Calculated properties

According to DFT-r2SCAN, VFeP [Pnma] has a maximum magnetic moment on an individual atom of 0.66 μB, a magnetization of 0.00 T, a magnitude of the spin polarisation of the Fermi-level density of states of 0.00 % and a magnetic energy difference ΔE = E_other − EFM (lowest-energy other order) of -7 meV per magnetic atom. At the DFT-r2SCAN level, orthorhombic Gd2CoSn4 [Pnma] (remark: the magnetic order is undecided) shows a maximum magnetic moment on an individual atom of 7.17 μB, a magnetization of 0.00 T, a magnitude of the spin polarisation of the Fermi-level density of states of 6 % and a magnetic energy difference ΔE = E_other − EFM (lowest-energy other order) of -15 meV per magnetic atom. According to r2SCAN+rVV10, triclinic CoC2PO4NH6 [P-1] has a maximum magnetic moment on an individual atom of 2.43 μB, a magnetization of 0.00 T and a magnetic energy difference ΔE = E_other − EFM (lowest-energy other order) of -6 meV per magnetic atom. According to r2SCAN+U+rVV10, Ba8Y4CuMo3O24 [I4/m] has a maximum magnetic moment on an individual atom of 0.71 μB, a magnetization of 0.00 T and a magnetic energy difference ΔE = E_other − EFM (lowest-energy other order) of -8 meV per magnetic atom. According to DFT-r2SCAN, ZrTiSb [I4/mmm] has a maximum magnetic moment on an individual atom of 0.55 μB, a magnetization of 0.00 T, a magnitude of the spin polarisation of the Fermi-level density of states of 0.00 % and a magnetic energy difference ΔE = E_other − EFM (lowest-energy other order) of -10 meV per magnetic atom. At the DFT-r2SCAN level, Y4NiMn3O12 [P-1] shows a maximum magnetic moment on an individual atom of 3.27 μB, a magnetization of 0.689 T and a magnetic energy difference ΔE = E_other − EFM (lowest-energy other order) of 6 meV per magnetic atom. According to DFT-r2SCAN, trigonal Cr5Ga [P-3m1] has a maximum magnetic moment on an individual atom of 2.61 μB, a magnetization of 0.44 T and a magnitude of the spin polarisation of the Fermi-level density of states of 100 %. According to DFT-r2SCAN, tetragonal Mn2CuB2 [P4/mbm] has a maximum magnetic moment on an individual atom of 2.84 μB, a magnetization of 1.39 T, a magnitude of the spin polarisation of the Fermi-level density of states of 7 % and a magnetic energy difference ΔE = E_other − EFM (lowest-energy other order) of 29.2 meV per magnetic atom. According to DFT-r2SCAN, monoclinic V2Cr2C3 [C2/m] has a maximum magnetic moment on an individual atom of 1.39 μB, a magnetization of 0.00 T, a magnitude of the spin polarisation of the Fermi-level density of states of 0.00 % and a magnetic energy difference ΔE = E_other − EFM (lowest-energy other order) of -46 meV per magnetic atom. At the r2SCAN+U level, monoclinic GeV3O9 [Cc] (remark: the magnetic order is undecided) shows a maximum magnetic moment on an individual atom of 0.65 μB, a magnetization of 0.07 T and a magnetic energy difference ΔE = E_other − EFM (lowest-energy other order) of 0.3 meV per magnetic atom. According to DFT-r2SCAN, hexagonal Mn2Sn [P63/mmc] has a maximum magnetic moment on an individual atom of 4.04 μB, a magnetization of 0.00 T, a magnitude of the spin polarisation of the Fermi-level density of states of 0.00 % and a magnetic energy difference ΔE = E_other − EFM (lowest-energy other order) of -49 meV per magnetic atom. Experiment gives Mn2Sn (P63/mmc) a saturation magnetisation of 0.59 T (at liquid air temperature). At the DFT-r2SCAN level, hexagonal Sc3Ga [P63/mmc] shows a maximum magnetic moment on an individual atom of 0.44 μB, a magnetization of 0.25 T, a magnitude of the spin polarisation of the Fermi-level density of states of 73 % and a magnetic energy difference ΔE = E_other − EFM (lowest-energy other order) of 12 meV per magnetic atom.